Calculated properties

GeSe (Pmma), on the lattice of GeS by rev-vdW-DF2 → D(E) averaged from about 0.2 eV below to about 0.2 eV above E$_F$ 0.132 states/eV per atom
BaZnSi (P63/mmc), +2.4% biaxial strain in the (10-10) plane by MVS → D(E) averaged from about 0.2 eV below to about 0.2 eV above E$_F$ 0.215 states/eV per atom
cubic BaNbO$_3$ by PBEsol → D(E) averaged from about 0.2 eV below to about 0.2 eV above E$_F$ 0.243 states/eV per atom, G$_{VRH}$ 99.95 GPa, Young's modulus E in the Hill approximation 254.5 GPa, elastic stiffness coefficient c$_{11}$ 361.7 GPa, elastic stiffness coefficient c$_{12}$ 99.47 GPa, elastic stiffness coefficient c$_{44}$ 83.26 GPa
ordered BaSi$_{0.25}$Ge$_{0.75}$ (Cm) by BEEF-vdW → D(E) averaged from about 0.2 eV below to about 0.2 eV above E$_F$ 0.322 states/eV per atom
Co4AgAl5 (P4/mmm) by PBEsol (remark: doubtful) → D(E) averaged from about 0.2 eV below to about 0.2 eV above E$_F$ 0.508 states/eV per atom
AuPd$_3$Ta$_4$ (Pm) by PBEsol → D(E) averaged from about 0.2 eV below to about 0.2 eV above E$_F$ 0.690 states/eV per atom
CZr$_6$ (P-31m) by LDA → D(E) averaged from about 0.2 eV below to about 0.2 eV above E$_F$ 0.981 states/eV per atom
IrO$_6$Ru$_2$ (P-3m1) by AM05 → D(E) averaged from about 0.2 eV below to about 0.2 eV above E$_F$ 0.360 states/eV per atom
FeSi2 (Fm-3m) by TM → D(E) averaged from about 0.2 eV below to about 0.2 eV above E$_F$ 0.871 states/eV per atom, average Fermi velocity 4.110 10⁵ m/s, ΔE (vs. Cmce phase) 235.1 meV atom⁻¹
CoCuSb$_3$ (P6$_3$mc) by vdW-DF-C09 → D(E) averaged from about 0.2 eV below to about 0.2 eV above E$_F$ 0.641 states/eV per atom
Ni2CoPb (F-43m), on the lattice of Ni2CoSn by LDA → D(E) averaged from about 0.2 eV below to about 0.2 eV above E$_F$ 1.123 states/eV per atom, average Fermi velocity 2.212 10⁵ m/s, largest on-site spin moment 0.000 μB
AuC$_2$Hf$_4$Hg (P-6m2) by WC → D(E) averaged from about 0.2 eV below to about 0.2 eV above E$_F$ 0.515 states/eV per atom